First-principles data

Formula	Space group	System	Theory	Remark	Result
B5AlP5As	P3m1	+1.5% uniaxial strain along [11-20]	PBEsol	-	DOS within ~0.4 eV of E_F 0.113 states/eV per atom; elastic strain energy 1.847 meV per atom; uniaxial stress (+ tensile, − compressive) 3.360 GPa
triclinic Mn6PdPt3Ni4	No. 1	-	PBEsol	not the ground state	DOS within ~0.4 eV of E_F 1.026 states/eV per atom; degree of spin polarisation around E_F -6.29 %; highest spin magnetic moment among all atomic sites 3.569 μ_B
rhombohedral Cs4CrSiBr12	No. 166	-	TM	-	DOS within ~0.4 eV of E_F 0.909 states/eV per atom; degree of spin polarisation around E_F 24.24 %; highest spin magnetic moment among all atomic sites 2.504 μ_B
orthorhombic WPtGe	No. 62	-	HSE06	-	DOS within ~0.4 eV of E_F 0.405 states/eV per atom
orthorhombic Sr9Cd4Bi9	No. 55	(010) plane strained biaxially by +2%, remaining dimensions unchanged	r2SCAN+D3(BJ)	-	DOS within ~0.4 eV of E_F 0.283 states/eV per atom; elastic strain energy 6.927 meV per atom; mean biaxial stress (tension positive) 1.523 GPa
orthorhombic Pt2NiZn	No. 47	ferromagnetic order	r2SCAN-L	-	DOS within ~0.4 eV of E_F 0.819 states/eV per atom; degree of spin polarisation around E_F -54.71 %; highest spin magnetic moment among all atomic sites 0.878 μ_B
tetragonal Ca2Cu6P5	No. 139	-	r2SCAN+D3(BJ)	-	DOS within ~0.4 eV of E_F 0.191 states/eV per atom
orthorhombic Hf3Pd4Si4	No. 71	-	vdW-DF2	-	DOS within ~0.4 eV of E_F 0.401 states/eV per atom
trigonal Cr4ZrSe8	No. 164	-	PBEsol+SOC	-	DOS within ~0.4 eV of E_F 0.430 states/eV per atom; highest spin magnetic moment among all atomic sites 2.741 μ_B; magnitude of the largest atomic orbital magnetic moment 0.009 μ_B
MoTaSeTe3	P3m1	-	optB86b-vdW	-	DOS within ~0.4 eV of E_F 0.497 states/eV per atom; degree of spin polarisation around E_F -0.98 %; highest spin magnetic moment among all atomic sites 0.148 μ_B
cubic Fe11Si5	No. 221	-	HSE06	-	DOS within ~0.4 eV of E_F 0.406 states/eV per atom; degree of spin polarisation around E_F -46.33 %; highest spin magnetic moment among all atomic sites 3.082 μ_B
orthorhombic TiNiAl4	No. 22	-	LDA	-	DOS within ~0.4 eV of E_F 0.739 states/eV per atom